Calculated properties

Q: What does r2SCAN+rVV10 give for Mo4Co2NiAg (Pmm2)?
A: The density of states N(E) averaged over approximately EF ± 0.4 eV is 0.833 states/eV per atom.

Task: estimate the WC result for NbPdSi (Pnma) (+2% uniaxial strain along [100]).
Answer: density of states N(E) averaged over approximately EF ± 0.4 eV 0.560 states/eV per atom

Q: What does r2SCAN give for orthorhombic URe2?
A: The density of states N(E) averaged over approximately EF ± 0.4 eV is 1.476 states/eV per atom.

Q: What does HSE06 give for Hf4Ta4MnFe7 (P-43m, no. 215)?
A: The density of states N(E) averaged over approximately EF ± 0.4 eV is 0.355 states/eV per atom, the spin polarization P close to the Fermi level is 41.95 % and the max. atomic spin moment ms is 1.742 μB.

Q: What does HSE06 give for HfTiPt9In (I4/mmm, no. 139) (under 8 GPa pressure)?
A: The density of states N(E) averaged over approximately EF ± 0.4 eV is 0.301 states/eV per atom.

Task: estimate the r2SCAN result for Gd4SnPTe2 (Imma, no. 74) (C2/m ordering, 62% unlike pairs) (remark: doubtful).
Answer: density of states N(E) averaged over approximately EF ± 0.4 eV 0.350 states/eV per atom

Q: What does optB88-vdW give for In5Ga2As2Sb5 (R3m, no. 160)?
A: The density of states N(E) averaged over approximately EF ± 0.4 eV is 0.069 states/eV per atom.

Task: estimate the r2SCAN result for NbMoTi2O8 (C222, no. 21) ((001) biaxial strain, ε = -1.5%) (remark: doubtful: the average over energy may be far from the value at the Fermi level itself, and can even change the other way).
Answer: density of states N(E) averaged over approximately EF ± 0.4 eV 0.231 states/eV per atom

Q: What does BEEF-vdW give for TiMoSn2S8 (P2/m)?
A: The density of states N(E) averaged over approximately EF ± 0.4 eV is 0.404 states/eV per atom.

Q: What does rev-vdW-DF2 give for K4NiO4 (C2/m) (no spin)?
A: The density of states N(E) averaged over approximately EF ± 0.4 eV is 1.209 states/eV per atom.

Task: estimate the r2SCAN result for Mg4Sc6HfZr (I4/mmm, no. 139).
Answer: density of states N(E) averaged over approximately EF ± 0.4 eV 0.999 states/eV per atom

Task: estimate the HSE12s result for NbRu5CoAl5 (I-4m2, no. 119) (under 3 GPa pressure).
Answer: density of states N(E) averaged over approximately EF ± 0.4 eV 0.314 states/eV per atom

Q: What does PBEsol give for Ru2Ni6Si3Ge (Pm, no. 6) ((100) biaxial strain, ε = -1%)?
A: The density of states N(E) averaged over approximately EF ± 0.4 eV is 0.595 states/eV per atom, the ΔE vs. the undeformed cell is 1.928 meV atom⁻¹ and the mean in-plane normal stress in the tension-positive convention is -2.719 GPa.

Task: estimate the PBEsol result for HfC12 (Fm-3m, no. 225).
Answer: density of states N(E) averaged over approximately EF ± 0.4 eV 0.396 states/eV per atom

Task: estimate the PBEsol result for pyrochlore Y2Mo2O7 (+2% (001) biaxial strain, out-of-plane dimension fixed).
Answer: density of states N(E) averaged over approximately EF ± 0.4 eV 0.307 states/eV per atom, spin polarization P close to the Fermi level 86.41 %, max. atomic spin moment ms 1.697 μB, ΔE vs. the undeformed cell 12.60 meV atom⁻¹ and mean in-plane normal stress in the tension-positive convention 8.419 GPa

Task: estimate the mTASK result for FeNi9Cu2 (P4/mmm) (+2.4% uniaxial strain along [001]).
Answer: density of states N(E) averaged over approximately EF ± 0.4 eV 0.869 states/eV per atom, spin polarization P close to the Fermi level -69.29 % and max. atomic spin moment ms 3.324 μB

Task: estimate the GFN1-xTB (tight binding) result for Zr4S5Se2Te (P3m1) (at 8 GPa) (remark: doubtful: it relaxed to a cell whose proportions differ from the given one's by over 8%).
Answer: density of states N(E) averaged over approximately EF ± 0.4 eV 0.889 states/eV per atom

Task: estimate the HSE06 result for Fe8Co4PbGe3 (P-43m, no. 215).
Answer: density of states N(E) averaged over approximately EF ± 0.4 eV 0.332 states/eV per atom, spin polarization P close to the Fermi level -35.18 % and max. atomic spin moment ms 3.237 μB

Q: What does optB88-vdW give for Ge9C7 (P3m1, no. 156)?
A: The density of states N(E) averaged over approximately EF ± 0.4 eV is 0.238 states/eV per atom.

Task: estimate the LDA result for NbWMn4 (P-3m1) (+3% biaxial strain in the (0001) plane) (remark: doubtful: the average over energy may be far from the value at the Fermi level itself, and can even change the other way).
Answer: density of states N(E) averaged over approximately EF ± 0.4 eV 1.492 states/eV per atom

Task: estimate the PBEsol result for MgY2Zn2Cd2 (P-1, no. 2) (P-1 ordering, 43% unlike pairs).
Answer: density of states N(E) averaged over approximately EF ± 0.4 eV 0.614 states/eV per atom and E − E(C2/m ordering) 17.73 meV atom⁻¹

Task: estimate the LDA result for Ir2NiCuAl2 (P4mm, no. 99) (ε_[110] = -2.4%, uniaxial).
Answer: density of states N(E) averaged over approximately EF ± 0.4 eV 0.547 states/eV per atom

Task: estimate the PBEsol result for Zn3InFeO6 (R3m, no. 160).
Answer: density of states N(E) averaged over approximately EF ± 0.4 eV 0.262 states/eV per atom, spin polarization P close to the Fermi level -61.82 % and max. atomic spin moment ms 2.224 μB

Task: estimate the r2SCAN+rVV10 result for NbPt3S8 (P-3m1, no. 164) ((0001) biaxial strain, ε = +1.2%).
Answer: density of states N(E) averaged over approximately EF ± 0.4 eV 0.196 states/eV per atom